| Formula | Case | Functional | Remark | Result |
|---|---|---|---|---|
| a-Al3O3N | reaction Al-O + NH3 → Al-NH2 + H-O of one molecule with one Al-O bond, single bond of length 1.98 Å chosen for a low saddle-point energy, nearest neighbours 4 O and 1 N for the attacked Al and 3 Al for the leaving O, angles to the bond at the latter 89° and 138° | PBE0-D3(BJ) on r²SCAN+rVV10 geometries | a learned potential made the glass | calculated band gap at Γ of the host cell before the molecule is added 5.47 eV; calculated Γ-point electronic gap of the cell in the initial state (molecule in place, not yet reacted) 5.54 eV |
| a-Zr2Al2O7 | reaction Zr-O + NH3 → Zr-NH2 + H-O of one molecule with one Zr-O bond, one Zr–O bond (2.17 Å, chosen for a low saddle-point energy), Zr under attack 7-fold coordinated by O, leaving O shared by 1 Al and 2 Zr at 99° and 138° to the bond | PBE0-D3(BJ) on r²SCAN+rVV10 geometries | a learned potential made the glass | calculated band gap at Γ of the host cell before the molecule is added 5.81 eV; calculated Γ-point electronic gap of the cell in the initial state (molecule in place, not yet reacted) 5.83 eV |
| a-WO3 | reaction W-O + HBr → W-Br + H-O of one molecule with one W-O bond, W–O bond length 1.69 Å (typical site), attacked W coordination 5 O, leaving O coordination 1 W | PBE0-D3(BJ) on r²SCAN+rVV10 geometries | a learned potential made the glass; its cells are open ones, with large voids; the attacked bond doesn't fully break | calculated supercell bandgap at the Γ point in the transition state 2.11 eV; calculated Γ-point band gap of the product supercell 3.28 eV |
| a-LaAlO3 | reaction Al-O + HF → Al-F + H-O of one molecule with one Al-O bond, for one 1.76 Å Al–O bond chosen for a low-energy transition state, attacked Al bonded to 4 O, leaving O bonded to 1 Al and 3 La at 84°, 123° and 131° to that bond | PBE0-D3(BJ) on r²SCAN+rVV10 geometries | a learned potential made the glass | calculated band gap at Γ of the host cell before the molecule is added 5.87 eV |
| a-InGaZnO4 | reaction Zn-O + NH3 → Zn-NH2 + H-O of one molecule with one Zn-O bond, one representative 1.97 Å Zn–O bond, attacked Zn bonded to 5 O, leaving O bonded to 1 Ga, 1 Zn and 1 In at 99° and 126° to the bond | PBE0-D3(BJ) on r²SCAN+rVV10 geometries | a learned potential made the glass; the attacked bond doesn't fully break | calculated supercell bandgap at the Γ point in the transition state 3.30 eV; calculated Γ-point band gap of the product supercell 3.04 eV |
| a-Zn2SiO4 | reaction Zn-O + HCl → Zn-Cl + H-O of one molecule with one Zn-O bond, one typical site: 2 Å bond, attacked Zn with 5 O neighbors, leaving O with 4 Zn neighbors, angles to the bond 87°, 119° and 126° | r²SCAN+rVV10 | a learned potential made the glass; the molecule falls apart with no barrier | calculated Γ-point band gap of the product supercell 2.76 eV |
| glassy SiO_x at x = 1.75 (Si40O70 structural model) | reaction Si-O + HCl → Si-Cl + H-O of one molecule with one Si-O bond, one reaction site chosen for its low-lying saddle point, scissile bond 1.65 Å, target Si with a first shell of 3 O and 1 Si, leaving O shared by 2 Si at an angle of 146° | PBE0-D3(BJ) on r²SCAN+rVV10 geometries | the glass is a bond-switching model | calculated band gap at Γ of the host cell before the molecule is added 6.75 eV; calculated Γ-point electronic gap of the cell in the initial state (molecule in place, not yet reacted) 6.75 eV; calculated supercell bandgap at the Γ point in the transition state 6.63 eV; calculated Γ-point band gap of the product supercell 7.11 eV |
| a-In2O3 | reaction In-O + H2 → In-H + H-O of one molecule with one In-O bond, one typical site: 2.11 Å bond, attacked In with 5 O neighbors, leaving O with 4 In neighbors, angles to the bond 99°, 117° and 126° | r²SCAN+rVV10 | a learned potential made the glass | calculated band gap at Γ of the host cell before the molecule is added 1.13 eV; calculated Γ-point electronic gap of the cell in the initial state (molecule in place, not yet reacted) 1.24 eV |
| borophosphosilicate glass with a 3:2:14 molar ratio of boron to phosphorus to silicon (model composition Si28B6P4O75) | reaction Si-O + HCl → Si-Cl + H-O of one molecule with one Si-O bond, for one representative 1.6 Å Si–O bond, attacked Si coordinated by 4 O, leaving O by 2 Si, Si–O–Si angle 138° | PBE0-D3(BJ) on r²SCAN+rVV10 geometries | the glass is a bond-switching model; the attacked bond doesn't fully break | calculated supercell bandgap at the Γ point in the transition state 6.49 eV; calculated Γ-point band gap of the product supercell 6.74 eV |
| a-La2Si2O7 | reaction Si-O + CH3OH → Si-OCH3 + H-O of one molecule with one Si-O bond, for cleavage of an individual 1.62 Å Si–O bond chosen for a low-lying transition state, target Si bearing 4 O, departing O shared by 1 Si and 2 La at 85° and 125° to that bond | r²SCAN+rVV10 | a learned potential made the glass | calculated band gap at Γ of the host cell before the molecule is added 4.59 eV; calculated Γ-point electronic gap of the cell in the initial state (molecule in place, not yet reacted) 4.73 eV; calculated supercell bandgap at the Γ point in the transition state 4.76 eV; calculated Γ-point band gap of the product supercell 4.61 eV |
| standard-density a-SiO2 network prepared by the bond-switch technique | reaction Si-O + HCl → Si-Cl + H-O of one molecule with one Si-O bond, for one representative 1.62 Å Si–O bond, attacked Si coordinated by 4 O, leaving O by 2 Si, Si–O–Si angle 156° | r²SCAN+rVV10 | the glass is a bond-switching model; the attacked bond doesn't fully break | calculated supercell bandgap at the Γ point in the transition state 4.76 eV; calculated Γ-point band gap of the product supercell 4.92 eV |
| amorphous TiSi2O6 | reaction Si-O + NH3 → Si-NH2 + H-O of one molecule with one Si-O bond, at one 1.61 Å bond picked as typical, with the attacked Si bonded to 4 O, and the leaving O to 2 Si at an angle of 134° to the bond | r²SCAN+rVV10 | a learned potential made the glass; the attacked bond doesn't fully break | calculated supercell bandgap at the Γ point in the transition state 3.51 eV; calculated Γ-point band gap of the product supercell 3.73 eV |
| a-Ta2O5 | reaction Ta-O + HBr → Ta-Br + H-O of one molecule with one Ta-O bond, for one 1.89 Å Ta–O bond chosen for its low-energy transition state, attacked Ta coordinated by 5 O, leaving O by 2 Ta, Ta–O–Ta angle 160° | r²SCAN+rVV10 | a learned potential made the glass; the molecule splits at another bond first; the attacked bond doesn't fully break | calculated Γ-point band gap of the product supercell 3.00 eV |